Simulation summary

formula, symmetry, system, functional, remark, result
underdense amorphous InGaZnO₄ of density 5.53 g/cm³, -, "O atom (of a hydroxyl; neighbours Zn at 1.99 Å (which has 4 O), Zn at 2.05 Å (4 O), In at 2.50 Å (4 O); H at 0.974 Å; 0.97 Å from the defect) at interstitial H (charge -1; as a hydroxyl; nearest metals Zn at 2.5 Å, Zn at 2.5 Å, In at 2.6 Å, Ga at 2.7 Å and Ga at 2.9 Å)", r2SCAN ΔSCF, "a learned potential made the glass; metals trap two of the electrons, and in HSE06 such forms are almost never as stable as charge +1; without the cell's charged background, about 0.2 eV higher per unit of positive charge", core-level O 1s binding-energy shift (relative to its element's mean in the defect-free film) 0.39 eV
the gas-phase reaction Co(CO)2(NO)(PMe3) → Co(CO)2(NO) + PMe3, -, -, a collision-limit estimate on PBE0-D3(BJ), not checked against measurements; the functionals disagree widely, log10 of an upper bound on the high-pressure rate constant in s⁻¹ (200 °C) 0.0; log10 of an upper bound on the high-pressure rate constant in s⁻¹ (300 °C) 3.4; log10 of an upper bound on the high-pressure rate constant in s⁻¹ (400 °C) 5.7
polar orthorhombic (Pca21) Hf0.5Zr0.5O2 with Ga on 6.25% of the cation sites and F on 3.12% of the anion sites, -, "stress-free, one quasi-random Hf15Zr15Ga2O62F2 cell", HSE06 on r2SCAN+rVV10 geometries, not checked against measurements, calculated band gap (counting any defect levels) 5.7 eV
gas-phase reaction Ir(acac)(cod) + H2 → IrH(cod) + Hacac, -, "acac: acetylacetonato, cod: 1,5-cyclooctadiene", transition-state theory on CCSD(T)//ωB97M-V, not checked against measurements; the saddle lies below the separated products; oxidative addition wasn't searched, log10 of the rate per molecule in s⁻¹ under 100 Pa of the co-reactant (200 °C) -10.2; log10 of the rate per molecule in s⁻¹ under 100 Pa of the co-reactant (300 °C) -6.5; log10 of the rate per molecule in s⁻¹ under 100 Pa of the co-reactant (400 °C) -4.7
common salt (110), Fm-3m, "15.8 Å thick slab, stepped cleavage, 5.60 × 7.92 Å surface cell, Na atom 2.00 Å below the topmost atom", DFT-r2SCAN, -, Bader charge 0.88 e; shortest Na-Cl distance 2.73 Å
the gas-phase reaction MoHCl3 → MoCl2 + HCl, -, -, transition-state theory on PBE0-D3(BJ), not checked against measurements; the products need a change of spin, log10 of the high-pressure rate constant in s⁻¹ (200 °C) -13.1; log10 of the high-pressure rate constant in s⁻¹ (300 °C) -8.2; log10 of the high-pressure rate constant in s⁻¹ (400 °C) -4.9
beta-trisilicon tetranitride, -, "Sb-on-Si substitution, μ_tot(q = 0) = 1 μB, μ_tot(q = -1) = 0 μB, q = 0 in a metastable atomic configuration", DFT-HSE06, "it has rearranged away from the named sites; one charge is never the lowest (negative U); such barriers missed their lab check, and real ones can be far lower", classical capture barrier from the configuration-coordinate curves (electron capture at charge 0) 2.39 eV; Marcus capture barrier (hole capture at charge -1) 0.18 eV
gas-phase dissociation InMeBr → InBr + CH3, -, -, r2SCAN-D4//ωB97X-D3(BJ), not checked against measurements, bond dissociation energy at 0 K 0.60 eV
cubic Y2O3, Ia-3, "Al on Y's site next to a vacancy of Y, charge -3, C1 symmetry, local vibrational mode: the highest of 2 found about its light atoms, mainly a stretch of O-Al", HSE06 at r2SCAN's lattice, "its lab check passed, but had no case like this", harmonic wavenumber 745 cm-1
Ni2Si, Pnma, "free-standing 0.35 nm thick (001) film, 6 atomic layers, both faces Ni-terminated and cut 0.64 Å above the next Si layer, 300 K, current along [100]", RPBE on rescaled r2SCAN geometries, not checked against measurements, ballistic conductance per width (Fermi level shifted by -0.2 eV) 3.38 G₀/nm; ballistic conductance per width (Fermi level shifted by -0.1 eV) 3.56 G₀/nm; ballistic conductance per width (Fermi level shifted by +0.1 eV) 2.48 G₀/nm; ballistic conductance per width (Fermi level shifted by +0.2 eV) 2.28 G₀/nm
"stepped Si(001)-2x1:H surface, SB steps, rebonded edge structure", -, "reaction H* + H* → H2(g) (recombinative desorption) at two neighbouring rebonded atoms at a step's foot (Si-H and Si-H), in-plane supercell area 4.73 nm²", r2SCAN+rVV10, -, zero-point correction to the activation barrier -0.10 eV; zero-point correction to the reaction energy (to the separated products) -0.16 eV
alpha-quartz SiO2, P3221, "vacancy of O next to a vacancy of Si, charge -2, atom: Si with 4 O at 1.54 to 1.68 Å, 3.0 Å from the defect", DFT-r2SCAN, -, Bader charge of Si (ground state) 3.18 e; change in the Bader charge of Si (from the perfect crystal) -0.05 e
bare Ru(0001), -, "reaction HfCp(OMe)3 → Hf(C5H5)(OMe)2* + OMe* (HfCp(OMe)3 = (cyclopentadienyl)trimethoxohafnium) at a full inhibitor layer of bis(dimethylamino)dimethylsilane (bound by SiMe2(NMe2)2 → SiC6H17N2* + ½ H2; 1.9 per nm²), 1.57 nm² cell, gas at 10 Pa", transition-state theory on r2SCAN+rVV10, "not checked against measurements; the inhibitors move aside, over an unknown barrier; the product can fall back, so it assumes a further step that takes 1 s; with estimated vibrations", "log10 of the net rate per site in s⁻¹, ignoring competing reactions (150 °C) -30.4; log10 of the net rate per site in s⁻¹, ignoring competing reactions (250 °C) -28.3; log10 of the net rate per site in s⁻¹, ignoring competing reactions (350 °C) -26.9"
amorphous Ga-Zn oxide (Ga:Zn = 1:2), -, "Ga atom (neighbours O at 1.85, 1.86 and 1.93 Å; H at 1.54 Å; nearest metal Zn at 3.15 Å; 1.54 Å from the defect) at an O vacancy holding one H (charge +1; as H on metal; the missing O was bonded to 2 Ga and 2 Zn; nearest metals Ga at 1.7 Å, Zn at 2.5 Å, Zn at 2.7 Å, Zn at 3.4 Å and Ga at 3.6 Å)", DFT-r2SCAN, "not checked against measurements; a learned potential made the glass; includes a lasting rearrangement of the glass; without the cell's charged background, about 0.2 eV higher per unit of positive charge; with the core hole its sign may differ", initial-state Ga 1s binding-energy shift (relative to its element's mean in the defect-free film) 0.21 eV; initial-state Ga 1s binding-energy shift (relative to the same atom without the defect) -0.37 eV
near-interfacial V_O in Si₀.₇₅Ge₀.₂₅(001)/SiO₂/HfO₂ (Si₀.₇₅Ge₀.₂₅ pseudomorphic to Si), -, "0.7 Å into the amorphous SiO2 from interface 1, the upper (001) face of Si0.75Ge0.25 against SiO2, total charge 0, reaction: Si-Si + H2 → Si-H + H-Si", r2SCAN + transition-state theory with a kT/h prefactor, one path at one site in one model; not checked against measurements, log10 of the zero-point-corrected reverse rate per second (at 125 °C) -15.1; log10 of the zero-point-corrected reverse rate per second (at 400 °C) -3.4
iridium monosilicide, Pnma, "free-standing 1.11 nm thick (100) film, atomic layers: 12, termination: Si on Ir (both surfaces), as-cut outer layer spacing: 1.00 Å", RPBE on rescaled r2SCAN geometries, -, density of states at the Fermi level 0.546 states/(eV atom)